F interstitial defect in amorphous InGaZnO4, at a site where it rests at charge -1 as a fluoride ion, with F bonded to Zn at 2.08 Å, In at 2.20 Å, Zn at 2.39 Å, Zn at 2.50 Å, Fermi level at the conduction band minimum, against ½F2 / HSE06 (relaxed in HSE06) (remark: a learned potential made the glass; not checked against measurements; one site in one model) / formation energy of the defect in the -1 charge state: -3.16 eV
first intermediate in the aqueous cleavage of the Si-O bond of Si(OH)-O at a corner of the cube Si8O12, whose other corners bear H (a cluster model of SiO2) by HF with H3O⁺, 3 further explicit waters, etchant at 1 mol/L, its parts already together, associative path; at this point: adduct / B3LYP-D4/C-PCM / Si–O distance to the leaving group: 1.646 Å / length of the new Si-F bond: 1.785 Å / angle between the newly bound group and the leaving group at the reaction center: 89 deg